formula & case & functional & remark & result \\
\hline
a-Ga-Zn-O (cation ratio Ga:Zn = 2:1) & Ga atom (bonded to 4 O; 3.31 Å from the defect) at an O vacancy (charge 0; the missing O was bonded to 3 Ga; nearest metals Ga at 1.4 Å, Ga at 2.2 Å, Ga at 2.8 Å, Zn at 3.3 Å and Ga at 3.3 Å) & r2SCAN meta-GGA & such values missed their lab check; a learned potential made the glass & quadrupole coupling C_Q of ⁷¹Ga -13.7 MHz; field-gradient asymmetry η 0.44 \\
a-In-Ga-O (cation ratio In:Ga = 1:5) & Ga atom (bonded to 4 O; 3.91 Å from the defect) at interstitial H (charge -1; as a hydroxyl; nearest metals Ga at 2.4 Å, Ga at 2.5 Å, Ga at 2.5 Å, Ga at 2.7 Å and Ga at 2.8 Å) & LAK on r2SCAN geometries & such values missed their lab check; a learned potential made the glass; metals trap two of the electrons, and in HSE06 such forms are almost never as stable as charge +1 & quadrupole coupling C_Q of ⁷¹Ga 27.1 MHz \\
a-In-Ga-O (cation ratio In:Ga = 1:1) & Ga atom (neighbours O at 1.85, 1.88, 1.94 and 1.95 Å; H at 1.77 Å; nearest metal Ga at 2.93 Å; 1.77 Å from the defect) at interstitial H (charge -1; as H on metal; nearest metals Ga at 1.8 Å, In at 2.1 Å, In at 2.3 Å, In at 3.0 Å and Ga at 3.3 Å) & r2SCAN meta-GGA & such values missed their lab check; a learned potential made the glass; usually not the lowest form at this charge & quadrupole coupling C_Q of ⁷¹Ga 18.5 MHz; field-gradient asymmetry η 0.69 \\
a-InGaZnO (In:Ga:Zn = 3:2:1) & Ga atom (neighbours O at 1.85, 1.91, 2.04 and 2.09 Å; H at 1.62 Å; nearest metal In at 3.07 Å; 1.62 Å from the defect) at an O vacancy holding one H (charge -1; as H on metal; the missing O was bonded to 2 In and 1 Ga; nearest metals Ga at 1.9 Å, In at 2.3 Å, In at 2.3 Å, In at 3.3 Å and In at 3.5 Å) & r2SCAN meta-GGA & such values missed their lab check; a learned potential made the glass; it may ionize in a larger cell; metals trap two of the electrons, and in HSE06 such forms are almost never as stable as charge +1 & quadrupole coupling C_Q of ⁷¹Ga -27.7 MHz; field-gradient asymmetry η 0.25 \\
amorphous In-Ga-Zn oxide (In:Ga:Zn = 1:3:2) & Ga atom (bonded to 4 O; 3.64 Å from the defect) at an O vacancy (charge 0; the missing O was bonded to 2 In, 1 Ga and 1 Zn; nearest metals In at 1.8 Å, Zn at 1.9 Å, In at 2.3 Å, Zn at 3.2 Å and Ga at 3.2 Å) & LAK on r2SCAN geometries & such values missed their lab check; a learned potential made the glass; includes a lasting rearrangement of the glass & quadrupole coupling C_Q of ⁷¹Ga -10.9 MHz \\
amorphous In-Ga oxide (In:Ga = 1:2) & Ga atom (bonded to 4 O; 2.60 Å from the defect) at an O vacancy (charge +2; the missing O was bonded to 1 In and 2 Ga; nearest metals Ga at 1.8 Å, In at 2.1 Å, Ga at 2.6 Å, Ga at 3.2 Å and In at 3.3 Å) & LAK on r2SCAN geometries & such values missed their lab check; a learned potential made the glass; includes a lasting rearrangement of the glass & quadrupole coupling C_Q of ⁷¹Ga 33.0 MHz \\
a-InGaZnO (In:Ga:Zn = 1:4:1) & Ga atom (bonded to 4 O; 3.76 Å from the defect) at an O vacancy holding one H (charge -1; as H on metal; the missing O was bonded to 3 Ga; nearest metals Ga at 1.5 Å, Ga at 2.1 Å, Ga at 2.4 Å, Ga at 3.7 Å and Ga at 3.8 Å) & HSE06 on r2SCAN geometries & such values missed their lab check; a learned potential made the glass; metals trap two of the electrons, and in HSE06 such forms are almost never as stable as charge +1 & quadrupole coupling C_Q of ⁷¹Ga -20.5 MHz \\
a-InGaZnO (In:Ga:Zn = 2:1:3) & Ga atom (bonded to 4 O at 1.83 to 1.88 Å), pristine structure from quench run 3 & HSE06 on r2SCAN geometries & such values missed their lab check; a learned potential made the glass & quadrupole coupling C_Q of ⁷¹Ga 12.8 MHz \\